Calculated properties

Sn4TiS4Se6 (P3m1), +2.25% biaxial strain in the (0001) plane, other dimensions held by r2SCAN+D3(BJ) → energy relative to the unstrained cell 11.29 meV/atom, mean in-plane stress, positive in tension 3.152 GPa
ringwoodite (magnesium orthosilicate), -3% uniaxial deformation along [111] by PET-MAD-S 1.6 (machine-learned potential) → energy relative to the unstrained cell 8.802 meV/atom, uniaxial stress, positive in tension -10.07 GPa
AlInGa2S4Se2 (P1), +2.4% uniaxial strain along [010], other dimensions held by GGA-PBEsol → energy relative to the unstrained cell 2.239 meV/atom, uniaxial stress, positive in tension 1.235 GPa
tetragonal BaO2 (I4/mmm), -1% uniaxial strain along [100] by r²SCAN → energy relative to the unstrained cell 0.609 meV/atom, uniaxial stress, positive in tension -0.993 GPa
MgBi2O6 (P42/mnm), +1% biaxial strain in the (001) plane by PET-OMat-S (machine-learned potential) → energy relative to the unstrained cell 1.527 meV/atom, mean in-plane stress, positive in tension 1.803 GPa
RbY2InS4 (P-6m2, hexagonal), (11-20) in-plane biaxial strain of -1% by optB88-vdW → energy relative to the unstrained cell 1.662 meV/atom, mean in-plane stress, positive in tension -0.941 GPa
Zr4Mo4Al3Ga (Amm2, orthorhombic), biaxially strained by +2.4% in the (001) plane, cell otherwise fixed by r²SCAN (remark: doubtful) → energy relative to the unstrained cell 22.03 meV/atom
KCaBiI6 (P312, trigonal), (0001) in-plane biaxial strain of +0.8% by GGA-PBEsol → energy relative to the unstrained cell 0.395 meV/atom, mean in-plane stress, positive in tension 0.174 GPa
Pb2SnS2Te (P-3m1, trigonal), +1.2% uniaxial deformation along [0001] by GGA-PBEsol → energy relative to the unstrained cell 0.541 meV/atom, uniaxial stress, positive in tension 0.569 GPa
Ga2TaAsO8 (Cmmm), -3.6% biaxial strain in the (010) plane by LDA → energy relative to the unstrained cell 58.21 meV/atom, mean in-plane stress, positive in tension -27.12 GPa
AuInTe2 (P1, triclinic), (001) in-plane biaxial strain of +1.6% by r²SCAN → energy relative to the unstrained cell 2.684 meV/atom, mean in-plane stress, positive in tension 0.798 GPa
4H-germanium, -2.4% [11-20] uniaxial strain, lateral dimensions fixed by Tersoff (force field) → energy relative to the unstrained cell 6.519 meV/atom, uniaxial stress, positive in tension -3.884 GPa
Rb2LiBi (Cmcm), +2% biaxial strain in the (001) plane by PET-OMat-S (machine-learned potential) → energy relative to the unstrained cell 1.985 meV/atom, mean in-plane stress, positive in tension 0.367 GPa
In2Ga3As2Sb3 (R3m, rhombohedral), biaxially strained by +1% in the (10-10) plane, cell otherwise fixed by GGA-PBEsol → energy relative to the unstrained cell 2.095 meV/atom, mean in-plane stress, positive in tension 1.177 GPa
Si2GeSn (Fmm2, orthorhombic), +1.5% [001] uniaxial strain, lateral dimensions fixed by GGA-PBEsol → energy relative to the unstrained cell 1.850 meV/atom, uniaxial stress, positive in tension 1.669 GPa
Pb2Sn2SSe3 (Pmm2, orthorhombic), -0.75% uniaxial deformation along [010] by r²SCAN → energy relative to the unstrained cell 0.646 meV/atom, uniaxial stress, positive in tension -1.001 GPa
InAlN2 (R-3m, rhombohedral), (11-20) in-plane biaxial strain of +0.8% by r²SCAN → energy relative to the unstrained cell 1.868 meV/atom, mean in-plane stress, positive in tension 3.845 GPa
RbK5P2 (P3m1, trigonal), (0001) in-plane biaxial strain of +1.5% by PET-OMat-S+D3(BJ) (machine-learned potential) → energy relative to the unstrained cell 1.856 meV/atom, mean in-plane stress, positive in tension 0.554 GPa
SnSi2Ge3 (P3m1, trigonal), (0001) in-plane biaxial strain of -0.5% by GFN1-xTB (tight binding) → energy relative to the unstrained cell 0.579 meV/atom, mean in-plane stress, positive in tension -0.699 GPa
TiSi3C4 (P3m1, trigonal), +1.6% uniaxial deformation along [0001] by GFN1-xTB (tight binding) → energy relative to the unstrained cell 2.654 meV/atom, uniaxial stress, positive in tension 4.710 GPa
post-perovskite MgGeO3 (Cmcm), +2.25% uniaxial strain along [010] by rigid-ion Morse (force field) → energy relative to the unstrained cell 4.408 meV/atom, uniaxial stress, positive in tension 6.650 GPa
Sn2PbGeSe2Te2 (Pm, monoclinic), biaxially strained by +1.6% in the (001) plane, cell otherwise fixed by rVV10 → energy relative to the unstrained cell 3.607 meV/atom, mean in-plane stress, positive in tension 1.102 GPa
Ta2NbWRu2 (Cmmm, orthorhombic), +1.5% uniaxial deformation along [001] by PET-OMAD-S (machine-learned potential) → energy relative to the unstrained cell 2.272 meV/atom, uniaxial stress, positive in tension 3.109 GPa
cesium hexachloroantimonate(V) (CsSbCl6) (R-3, rhombohedral), (0001) in-plane biaxial strain of -2.4% by r2SCAN+D3(BJ)-ATM → energy relative to the unstrained cell 3.398 meV/atom, mean in-plane stress, positive in tension -0.848 GPa
SnGe (P3m1, trigonal), biaxially strained by +1.5% in the (11-20) plane, cell otherwise fixed by r²SCAN → energy relative to the unstrained cell 5.390 meV/atom, mean in-plane stress, positive in tension 1.917 GPa
rhombohedral BiAlO3 (R3c), +2.4% biaxial strain in the (11-20) plane, other dimensions held by TM → energy relative to the unstrained cell 11.77 meV/atom, mean in-plane stress, positive in tension 7.130 GPa
SnSi3 (P3m1), -1% uniaxial strain along [0001] by GGA-PBEsol → energy relative to the unstrained cell 1.201 meV/atom, uniaxial stress, positive in tension -1.627 GPa
Mg3ZnO4 (P-6m2), +0.75% biaxial strain in the (0001) plane by GGA-PBEsol → energy relative to the unstrained cell 0.748 meV/atom, mean in-plane stress, positive in tension 1.781 GPa
fcc gold, +3% uniaxial deformation along [001] by OFR2 (remark: doubtful: the k-mesh, or the interpolation on it, may be too coarse) → energy relative to the unstrained cell 0.683 meV/atom
tungsten(VI) oxide (WO3) (P-421m, tetragonal), biaxially strained by +1.5% in the (001) plane, cell otherwise fixed by MACE-MPA-0 (machine-learned potential) → energy relative to the unstrained cell 6.322 meV/atom, mean in-plane stress, positive in tension 4.296 GPa
BeZnSTe (R3m, rhombohedral), +1.6% uniaxial deformation along [0001] by PET-OMAD-S (machine-learned potential) → energy relative to the unstrained cell 1.916 meV/atom, uniaxial stress, positive in tension 1.828 GPa
rutile stannic oxide, (100) in-plane biaxial strain of -2.4% by rigid-ion Morse (force field) → energy relative to the unstrained cell 14.52 meV/atom, mean in-plane stress, positive in tension -8.242 GPa